First-principles data

Compound, Symmetry, Functional, Result
Ta2Ni3Al, "P63/mmc, #194", r2SCAN, reflectance (450 nm) 59 %; reflectance (550 nm) 59 %; reflectance (633 nm) 56 %; reflectance (650 nm) 56 %
Na2ScGaI6, "R3, #146", r²SCAN+rVV10, nearest neighbours (Sc–I) 2.88 Å; nearest neighbours (Na–I) 3.12 Å; nearest neighbours (Ga–I) 3.15 Å
AcPt3Zn2, "P6/mmm, #191", r2SCAN, formation energy -0.94 eV per atom
CrPtB, "Cmcm, #63", r2SCAN, "sizes of spin moments (with spin-orbit coupling, Cr) 2.29 μB"
CuMn2S4, "Fd-3m, #227", r2SCAN, colour CIELAB (L*) 65; colour CIELAB (a*) 12; colour CIELAB (b*) -6; colour CIELAB (C*) 13
Pd2Ag2Au7, "Immm, #71", r2SCAN, permittivity at 633 nm (ε1) -7.0; permittivity at 633 nm (ε2) 17
Cd3AsI2Cl, "Pm, #6", r²SCAN+rVV10, calculated least direct gap with spin-orbit coupling 1.22 eV
TiPd3Au4, Immm, r2SCAN, mean Bader basin volume (Ti) 9.6 Å³; mean Bader basin volume (Pd) 16.0 Å³; mean Bader basin volume (Au) 18.0 Å³
CaIr6Al12, "R-3m, #166", r2SCAN, mean interband ε2 from 800 to 2500 nm 28
6H-perovskite Ba3BiIr2O9, -, HSE06, sizes of the largest moments within atomic spheres (Ir) 0.21 μB; sizes of the largest moments within atomic spheres (O) 0.15 μB
Sr6Sb2ON, "Fm-3m, #225", r²SCAN+rVV10, permittivity at 633 nm (ε1) 4.6; permittivity at 633 nm (ε2) 0.46
La2MgPd4Sn3, "P-4m2, #115", r2SCAN, permittivity at 633 nm (ε1) -2.4; permittivity at 633 nm (ε2) 13
In2Sn2Bi3, Cmmm, r²SCAN+rVV10, "band centre from the Fermi level (filled shells, Sn 5p) -2.97 eV; electrons per atom (filled shells, Bi 6s) 1.8; band centre from the Fermi level (filled shells, Bi 6s) -10.78 eV; electrons per atom (filled shells, Bi 6p) 3.1; band centre from the Fermi level (filled shells, Bi 6p) -2.71 eV"
C14H12CoF2O6, "P21/c, #14", r²SCAN+rVV10 shifted to the HSE06 gap, refractive index at long wavelengths 1.66; electronic permittivity 2.75; refractive index at 589 nm 1.68; birefringence at long wavelengths 0.317; birefringence at 589 nm 0.342; Abbe number 38
Li4Au3F12, "Im-3, #204", r2SCAN, formation energy -2.01 eV per atom
Na2CrSiO4(CO3), P21/m, r²SCAN+U, field gradient Vzz (Na) -0.91 ×10²¹ V/m²; field gradient's asymmetry (Na) 0.89; quadrupole coupling size (Na) 2.29 MHz; highest NQR line (Na) 1.29 MHz; field gradient Vzz (Cr) -7.35 ×10²¹ V/m²; field gradient's asymmetry (Cr) 0.75